Q: What does r2SCAN+SOC give for Ga substituting for Hg in HgZn3Te4 (Pmn21) (1 in 4) (remark: doubtful: it includes the strain energy of another functional's geometry)?
A: The substitution energy E$_{sub}$ is 0.6 eV.